formula; symmetry; method; atomic volume [Å^3/atom]
TiV2O7; No. 11; r²SCAN+rVV10; 11.0
Gd6WO12; No. 148; r2SCAN; 14.1